First-principles data

At the r2SCAN meta-GGA level, a Ga atom (bonded to 5 O; 2.95 Å from the defect) at an O vacancy with one H 4.0 Å away (charge -1; as H on metal; the missing O was bonded to 2 Ga and 2 Zn; the metals nearest to the vacant site are Ga at 1.3 Å, Zn at 1.8 Å, Zn at 2.1 Å, Zn at 3.2 Å and Zn at 3.4 Å) in amorphous Ga-Zn-O with Ga:Zn = 1:1 (remark: not checked against measurements; a learned potential made the glass; metals trap two of the electrons; without the cell's charged background, about 0.2 eV higher per unit of positive charge; with the core hole its sign may differ) shows an initial-state Ga 1s binding-energy shift (relative to its element's mean in the defect-free film) of -0.38 eV and an initial-state Ga 1s binding-energy shift (relative to the same atom without the defect) of -0.04 eV.

According to LAK with a full core hole on r2SCAN geometries, an O atom (neighbours Ga at 1.91 Å (which has 4 O), In at 2.18 Å (5 O), In at 2.22 Å (6 O), In at 2.23 Å (6 O)) in amorphous InGaZnO4 of low density (5.24 g/cm³) (defect-free, quenched sample 8, 1 eV broadening, energy scale calibrated to ZnO's measured peak) (remark: such values missed their lab check; a learned potential made the glass) has an onset of the O K-edge absorption (where the cross-section reaches 0.25 Mb) of 531.96 eV, a centroid of the O K-edge absorption (over 528 to 548 eV) of 538.34 eV, a peak energy of the O K-edge absorption (1st of 2 peaks) of 534.5 eV and a peak energy of the O K-edge absorption (2nd of 2 peaks) of 537.7 eV.

According to r2SCAN ΔSCF on r2SCAN+rVV10 geometries, a surface O atom (bonded to 2 Ti, and to Hf of the adsorbate; 0.1 Å above the adsorbate-free surface's top heavy atom; one of 2 alike) beside intact adsorbed HfI4 on pristine (101) facet of anatase TiO₂ (coverage 0.86 per nm²) (remark: its lab check passed, but had no case like this) has a core-level O 1s binding energy (from the vacuum level of the adsorbate-free surface, calibrated to one measured line) of 535.70 eV, a core-level O 1s binding-energy shift (relative to the substrate's own line) of 0.12 eV, an initial-state part of the O 1s shift (relative to the substrate's own line) of 0.04 eV and a final-state (screening) part of the O 1s shift (relative to the substrate's own line) of 0.08 eV.

At the rev-vdW-DF2 level, CHCCHCHC/Pt(111) shows a shortest bond from adsorbate C to surface Pt of 2.00 Å, a longest C-C bond length within the adsorbate of 1.43 Å and a longest C-H bond length within the adsorbate of 1.10 Å.

According to r2SCAN ΔSCF on r2SCAN+rVV10 geometries, an N atom (in H3N2; bonded to H and N, and to Ga of the surface; accepting an H bond from N) of the adsorbed product of the step NH2* + N2H4 → NHNH2* + NH3 on GaN(101̄0) surface with every topmost Ga capped by one NH₂ and every topmost N by one H (coverage 1.01 per nm²) (remark: its lab check passed, but had no case like this; the product may have lower forms) has a core-level N 1s binding energy (from the vacuum level of the adsorbate-free surface, calibrated to one measured line) of 402.78 eV, a core-level N 1s binding-energy shift (relative to the substrate's own line) of 1.71 eV, an initial-state part of the N 1s shift (relative to the substrate's own line) of 0.35 eV and a final-state (screening) part of the N 1s shift (relative to the substrate's own line) of 1.36 eV.

According to optB88-vdW//rev-vdW-DF2, SiBr₂ adsorbed on the Si-terminated HfSi(210) surface (b < c < a) (remark: the same calculation in rev-vdW-DF2 missed its lab check; some starts fell apart, so it may be short-lived) has an adsorption energy (negative if bound) of -2.86 eV and a formation energy (against HBr(g), SiH4(g) and H2(g)) of -3.13 eV.

According to LAK on r2SCAN geometries, an O atom (bonded to 3 Ga; 2.55 Å from the defect) at interstitial H (charge -1; as H on metal; nearest metals Ga at 1.6 Å, Ga at 1.6 Å, Ga at 2.9 Å, Ga at 3.0 Å and Ga at 3.3 Å) in amorphous Ga-Zn-O with Ga:Zn = 5:1 (remark: such values missed their lab check; a learned potential made the glass; usually not the lowest form at this charge) has a quadrupole coupling C_Q of ¹⁷O of 6.11 MHz.

According to r2SCAN+rVV10, the band of the bend of SiH bonded to four Mo (the lower in wavenumber of 2 such; one mode per cell) at the reacting site before the step SiH2* → SiH* + H* (earlier: SiH4 dissociates at its bond to H, then the fragment gives H to the face) on clean Mo(110) (1.1 nm² cell) (remark: such values missed their lab check in r2SCAN+rVV10) has a harmonic wavenumber of 464 cm-1 and a harmonic wavenumber with D in place of H of 337 cm-1.

At the LAK on r2SCAN geometries level, Be-doped GaSb (F-43m, 6.25% of Ga sites substituted, 1.1×10²¹ cm⁻³) (periodic array of neutral dopants, at the undoped r2SCAN+rVV10 lattice, no spin-orbit coupling) (remark: not checked against measurements) shows a Fermi level below the valence band edge (undoped host with as many holes in rigid bands) of 0.388 eV and a density of states at the Fermi level (undoped host with as many holes in rigid bands) of 4.7e+21 per eV per cm³.

At the r2SCAN with HSE06 band edges level, an Ar interstitial defect (Arᵢ) in ordered inverse spinel Zn₂SnO₄ (P4₁22, No. 91) (remark: the carriers may be the host's own; a lower state may be missing; the guest may have taken a host atom's site; a further charge may be stable) shows a highest stable charge of 2 e.

According to DFT (PBEsol), CdSe (cadmium selenide) (P6₃mc, No. 186) (wurtzite structure, in tension along [10-10], other stresses relaxed) (remark: not checked against measurements) has an engineering tensile strain at the peak stress of 20 %.

At the r2SCAN+rVV10 level, an isolated Co adatom on Ti(0001) under 3% biaxial tensile strain (remark: not checked against measurements; the adatom is metastable, as it's lower once it enters or rearranges the surface; functionals disagree on its spin) shows a hopping diffusion barrier in the easiest direction of 0.063 eV.